Computed values

1. Ba2Cd [I4/mmm], Sn substituting for Cd, 1 in 9: PET-OMat-S (machine-learned potential) substitution energy -0.83 eV